First-principles data

When Mg3Cd3La8Ge2 (I4/mmm) is calculated with SG4, the E_f is -0.36 eV per atom.
When Sr2SnSbP (Cm) is calculated with r²SCAN, the E_f is -0.90 eV per atom.
We ran BEEF-vdW on CdSnCl6 (R-3) (remark: doubtful: it includes the strain energy of another functional's geometry) and found that its E_f is -1.05 eV per atom.
When chalcopyrite InGaSb2 is calculated with WC (remark: doubtful: it includes the strain energy of another functional's geometry), the E_f is -0.10 eV per atom.
We ran HSE on Sc4CoNi3 (P4/mmm) (remark: doubtful: it includes the strain energy of another functional's geometry) and found that its E_f is -0.52 eV per atom.
When Hf2Ti2N (Cmmm) is calculated with HSE (remark: doubtful: it includes the strain energy of another functional's geometry), the E_f is -0.79 eV per atom.
When Hg2Zn5S6Se (Cm) is calculated with GGA-PBEsol, the E_f is -0.62 eV per atom.
We ran MACE-MPA-0 (machine-learned potential) on IrPtNi2Si4 (Pm) and found that its E_f is -0.59 eV per atom.